DFT results

[r²SCAN+U] Mg3Fe2O7 (Cmc21, #36): average Bader charge of Mg = 1.76 e, average Bader charge of Fe = 1.95 e, average Bader charge of O = -1.31 e
[r2SCAN meta-GGA] Y5Co2Sn (I4/mcm, #140): average Bader charge of Y = 1.33 e, average Bader charge of Co = -2.06 e, average Bader charge of Sn = -2.52 e
[r²SCAN+U] Sr2CrRuO6 (C2/m, #12): average Bader charge of Sr = 1.63 e, average Bader charge of Cr = 1.94 e, average Bader charge of Ru = 2.09 e, average Bader charge of O = -1.21 e
[r2SCAN meta-GGA] LiAg2ZnCl6 (P1, #1): average Bader charge of Li = 0.91 e, average Bader charge of Ag = 0.76 e, average Bader charge of Zn = 1.20 e, average Bader charge of Cl = -0.61 e